First-principles data

[PBEsol] trigonal InGaNAs (P3m1, #156): formation energy from the elements = 0.0 eV per atom
[rev-vdW-DF2] Cd6S3Se2Te (P3m1): formation energy from the elements = -0.6 eV per atom
[AM05] trigonal RuNi2Si6 (P-3m1, #164) (remark: doubtful: it includes the strain energy of another functional's geometry): formation energy from the elements = -0.4 eV per atom
[r2SCAN] tetragonal YScO3 (yttrium scandate) (I4/mcm, #140): formation energy from the elements = -3.7 eV per atom